Simulation summary

PBE predicts that PbCaRu₂O₆ (I-42m) has a density of states within about 0.2 eV of the Fermi energy of 0.733 states/eV per atom, a DOS spin polarization near E_F of -20.17 % and a maximum spin magnetic moment on a single atom of 0.162 μ_B.